Simulation summary

At the HSE06-D3(BJ)//r²SCAN+rVV10 level, TiI4 adsorbed on a full inhibitor layer of (dimethylamino)trimethylsilane (bound by SiMe3(NMe2) + H* → SiC3H9* + C2H7N; 0.7 per nm²) on methylated amorphous SiO2 with 2.8 Si-CH3/nm² and 1.4 OH/nm² (model of SiOCH) (1.45 nm² cell) (remark: not checked against measurements; one patch of a glass that a learned potential made; the slab may have a lower form) shows an adsorption energy for molecular (undissociated) adsorption, negative if favorable of -0.96 eV.
According to optB88-vdW//r²SCAN+rVV10, tetrakis(dimethylamido)zirconium adsorbed on a full inhibitor layer of butanethiol (bound by BuSH → C4H9S* + ½ H2; 6.1 per nm²) on clean (110) surface of tungsten (1.48 nm² cell) (remark: not checked against measurements) has an adsorption energy for molecular (undissociated) adsorption, negative if favorable of -0.68 eV.